Calculated properties

We ran PBE on SrPbZrNbO6 (space group P2/m) (remark: doubtful: it includes the strain energy of another functional's geometry) and found that its E_mix (ref. Sr2ZrNbO6 and Pb2ZrNbO6, both P4/m) is 1.924 meV/atom.